{"compound": "the reactant complex of the gas-phase reaction MoH2Cp2 + Si(OSiH3)3 → MoHCp2 + SiH(OSiH3)3", "system": "doublet; second reactant: a molecular model of an E′ centre, which is a threefold Si with an unpaired electron; surface modeled: silica", "method": "ωB97M-V//ωB97X-D3(BJ)", "remark": "not checked against measurements", "enthalpy change from the free reactants at 298 K [kJ mol⁻¹]": -164.9}
{"compound": "product complex of the gas-phase reaction Al(CH3CH(CH3)O)(CH3)2 + SiH3OH → Al(OSiH3)(CH3)2 + CH3CH(CH3)OH", "system": "singlet; second reactant: a molecular model of a lone silanol, in its smallest model; surface modeled: silica", "method": "PW6B95-D3(BJ)//ωB97X-D3(BJ)", "remark": "not checked against measurements", "enthalpy change from the free reactants at 298 K [kJ mol⁻¹]": -118.3}
{"compound": "reactant complex (RC) for WF6 + (CH3)3CNH2 → W((CH3)3CNH)F5 + HF (protolysis, gas phase)", "system": "singlet state", "method": "r2SCAN-D4//ωB97X-D3(BJ)", "remark": "not checked against measurements", "enthalpy change from the free reactants at 298 K [kJ mol⁻¹]": -52.7}
{"compound": "precursor complex of the gas-phase H2O + Si(O)(OSiH3)2 reaction yielding Si(OH)2(OSiH3)2", "system": "singlet; second reactant: a molecular model of a silanone, which is an Si=O; surface modeled: silica", "method": "PBE0-D3(BJ)//ωB97X-D3(BJ)", "remark": "not checked against measurements", "enthalpy change from the free reactants at 298 K [kJ mol⁻¹]": -88.4}
{"compound": "exit-channel complex of the gas-phase WOCl4 + Al(C2H5)3 → WO(C2H5)Cl3 + Al(C2H5)2Cl ligand exchange", "system": "singlet state", "method": "ωB97M-V//ωB97X-D3(BJ)", "remark": "not checked against measurements", "enthalpy change from the free reactants at 298 K [kJ mol⁻¹]": -168.1}
{"compound": "the reactant complex of the gas-phase silylation AlH(CH3)2 + SiH2Cl2 → AlH(SiHCl2)(CH3) + CH4", "system": "singlet", "method": "PW6B95-D3(BJ)//ωB97X-D3(BJ)", "remark": "not checked against measurements", "enthalpy change from the free reactants at 298 K [kJ mol⁻¹]": -34.5}
{"compound": "the reactant complex of the gas-phase ligand exchange MoOCl3 + SiH3N(CH3)2 → MoO(N(CH3)2)Cl2 + SiH3Cl", "system": "doublet", "method": "ωB97M-V//ωB97X-D3(BJ)", "remark": "not checked against measurements", "enthalpy change from the free reactants at 298 K [kJ mol⁻¹]": -119.0}
{"compound": "exit-channel complex of the gas-phase InF3 + AlI3 → InF2I + AlFI2 ligand exchange", "system": "singlet state", "method": "ωB97M-V//ωB97X-D3(BJ)", "remark": "not checked against measurements", "enthalpy change from the free reactants at 298 K [kJ mol⁻¹]": -349.5}
{"compound": "reactant complex of the gas-phase ligand exchange WH2Cp2 + Al(CH3)3 → WH2(CH3)Cp + Al(CH3)2Cp", "system": "singlet state", "method": "r2SCAN-D4//ωB97X-D3(BJ)", "remark": "not checked against measurements", "enthalpy change from the free reactants at 298 K [kJ mol⁻¹]": -62.4}
{"compound": "the reactant complex of the gas-phase abstraction RhH(CO)4 + OH → Rh(CO)4 + H2O", "system": "doublet", "method": "ωB97M-V//ωB97X-D3(BJ)", "remark": "not checked against measurements", "enthalpy change from the free reactants at 298 K [kJ mol⁻¹]": -47.4}
{"compound": "the reactant complex of the gas-phase reaction C6H5NH2 + SiF(OSiH3)3 → HF + Si(OSiH3)3(NHC6H5)", "system": "singlet; second reactant: a molecular model of a fluoride; surface modeled: silica", "method": "PW6B95-D3(BJ)//ωB97X-D3(BJ)", "remark": "not checked against measurements", "enthalpy change from the free reactants at 298 K [kJ mol⁻¹]": -34.8}
{"compound": "product complex of the gas-phase ligand exchange Cu(Me-amd) + SiH2Cl2 → CuCl + SiH2ClN(C(CH3)(NCH3))(CH3)", "system": "singlet; Me-amd: N,N'-dimethylacetamidinate", "method": "PW6B95-D3(BJ)//ωB97X-D3(BJ)", "remark": "not checked against measurements", "enthalpy change from the free reactants at 298 K [kJ mol⁻¹]": -214.7}
{"compound": "an intermediate of the gas-phase ligand exchange TaI5 + BH3 → TaHI4 + BH2I", "system": "singlet, with both the old and the new bonds", "method": "PW6B95-D3(BJ)//ωB97X-D3(BJ)", "remark": "not checked against measurements", "enthalpy change from the free reactants at 298 K [kJ mol⁻¹]": -92.3}
{"compound": "intermediate of the gas-phase oxidative addition Ir(MeCp) + CH4 → IrH(MeCp)(CH3)", "system": "spin triplet, original bonds retained alongside the new ones", "method": "PW6B95-D3(BJ)//ωB97X-D3(BJ)", "remark": "not checked against measurements; strong spin-orbit coupling is left out", "enthalpy change from the free reactants at 298 K [kJ mol⁻¹]": -71.2}
{"compound": "reactant complex of the gas-phase reaction Hf(N(CH3)2)3Cp + SiH3NHSiH3 → Hf(N(SiH3)2)(N(CH3)2)2Cp + HN(CH3)2", "system": "singlet; second reactant: a molecular model of an imide bridge; surface modeled: silicon nitride", "method": "ωB97M-V//ωB97X-D3(BJ)", "remark": "not checked against measurements", "enthalpy change from the free reactants at 298 K [kJ mol⁻¹]": -34.3}
{"compound": "the product complex of the gas-phase ligand exchange In(CH3)3 + SiH2I2 → In(CH3)2I + SiH2ICH3", "system": "singlet", "method": "PW6B95-D3(BJ)//ωB97X-D3(BJ)", "remark": "not checked against measurements", "enthalpy change from the free reactants at 298 K [kJ mol⁻¹]": -150.4}